Calculated properties

With HSE06 on r2SCAN+rVV10 geometries, we obtain for P-3m1 HfS2 doped with 1.7×10^21 cm^-3 Ta on Hf sites (11.1% substitution) (ordered uncharged dopants in a bulk layered crystal, r2SCAN+rVV10-optimized lattice of the undoped material, spin-orbit effects ignored) (remark: not checked against measurements; its carriers are neither clearly free nor bound) a Ē(third-lowest majority-spin Ta d level, CB) − E_VBM of 3.74 eV, a bottom of the third-lowest majority-spin Ta d level in the conduction band (above the valence band edge) of 3.73 eV, a top of the third-lowest majority-spin Ta d level in the conduction band (above the valence band edge) of 3.74 eV, an occupation of the third-lowest majority-spin Ta d level in the CB of 0.0 % and a share on Ta of the third-lowest majority-spin Ta d level in the conduction band of 30 %.